Simulation summary

* bare Ag(111), etch step CCl4(g) → CCl3 (on 1 Ag) + Cl (on 3 Ag) (CCl4 breaking its C-Cl bond), 1.15 nm² cell: r²SCAN+rVV10 Bader charge of the reacting Ag atom at the transition state 0.06 e, Bader charge of the reacting C atom at the transition state 0.46 e, Bader charge of the reacting Cl atom at the transition state -0.32 e